DFT results

We ran SCAN0 on KCrC4H4O10 (#12) and found that its calculated widest gap in the density of states around E_F is 6.266 eV, its calculated HOMO-LUMO energy gap ΔE_HL is 6.266 eV and its highest spin magnetic moment among all atomic sites is 2.893 Bohr magnetons.

We ran DFT-HSE06 on the neutral point defect Ga_In in a sheet of InGa3Se3S (32-site supercell) and found that its calculated widest gap in the density of states around E_F is 2.665 eV and its calculated HOMO-LUMO energy gap ΔE_HL is 2.665 eV.

When the neutral point defect V_O (site 1 of 2) in Ge2HfTiO6 (#160) (40-site supercell) is calculated with r2SCANh+SOC, the calculated widest gap in the density of states around E_F is 1.904 eV and the calculated HOMO-LUMO energy gap ΔE_HL is 1.904 eV.

We ran SG4 on an isolated sheet of ordered Sn0.5Ge0.5Se and found that its calculated widest gap in the density of states around E_F is 0.642 eV and its calculated HOMO-LUMO energy gap ΔE_HL is 0.642 eV.

We ran DFT-HSE06 on 8H-SiC (#186) and found that its calculated widest gap in the density of states around E_F is 2.654 eV and its calculated HOMO-LUMO energy gap ΔE_HL is 2.654 eV. Measurements on it find a band gap of 2.86 eV (8H, indirect, exciton gap).

When a neutral Si interstitial in KAlSiO4 (I-4) (28-atom cell) is calculated with DFT-HSE06, the calculated widest gap in the density of states around E_F is 2.990 eV, the calculated HOMO-LUMO energy gap ΔE_HL is 2.307 eV, the net spin magnetisation per cell is 2 Bohr magnetons and the highest spin magnetic moment among all atomic sites is 0.553 Bohr magnetons.

We ran HISS on the point defect N_O (site 2 of 4) in KIO3 (#146) (1 out of 24) (remark: doubtful) and found that its calculated widest gap in the density of states around E_F is 3.208 eV. In the lab, undoped KIO3 (P1) shows an optical gap of 4.02 eV (single crystal, 298 K, optical absorption edge).

When ordered In0.25Al0.75P (#115) is calculated with DFT (LDA), the calculated widest gap in the density of states around E_F is 1.470 eV and the calculated HOMO-LUMO energy gap ΔE_HL is 1.470 eV.

When InGa7Te3Se5 (#156) is calculated with DD-RSH-CAM, the calculated widest gap in the density of states around E_F is 1.313 eV and the calculated HOMO-LUMO energy gap ΔE_HL is 1.313 eV.

When BeCd4Te5 (#44) is calculated with GW (G₀W₀@r2SCAN), the calculated widest gap in the density of states around E_F is 1.822 eV and the calculated HOMO-LUMO energy gap ΔE_HL is 1.822 eV.

When a neutral Fr vacancy in FrRbMnF6 (F-43m) (36-atom cell) is calculated with TPSSh, the calculated widest gap in the density of states around E_F is 3.759 eV, the calculated HOMO-LUMO energy gap ΔE_HL is 0.329 eV, the net spin magnetisation per cell is 11 Bohr magnetons and the highest spin magnetic moment among all atomic sites is 2.615 Bohr magnetons.

We ran DFT-HSE06 on Bi substituting for As in BaHfAs2O8 (P-3) (1 in 6) (remark: doubtful) and found that its calculated widest gap in the density of states around E_F is 3.573 eV.

We ran DD-RSH-CAM on SiO2 (#5) and found that its calculated widest gap in the density of states around E_F is 11.43 eV and its calculated HOMO-LUMO energy gap ΔE_HL is 11.43 eV. Measurements on SiO2 (amorphous, fused silica) find a band gap of 9.0 eV (298 K).

We ran DFT-PBEsol on the neutral point defect In_Sb (site 6 of 6) in InGaAl4Sb6 (#6) (48-site supercell) and found that its calculated widest gap in the density of states around E_F is 0.457 eV and its calculated HOMO-LUMO energy gap ΔE_HL is 0.000 eV.

We ran DD-RSH-CAM on Hg substituting for Cd (next to 1 S and 3 Se) in Mg2Cd2S3Se (R3m) (1 in 8) and found that its calculated widest gap in the density of states around E_F is 2.701 eV and its calculated HOMO-LUMO energy gap ΔE_HL is 2.701 eV.

When the neutral point defect V_S (next to 4 Zn) in CdZn2S2Se (#186) (48-site supercell) is calculated with PBEsol+D3(BJ), the calculated widest gap in the density of states around E_F is 1.147 eV and the calculated HOMO-LUMO energy gap ΔE_HL is 1.147 eV.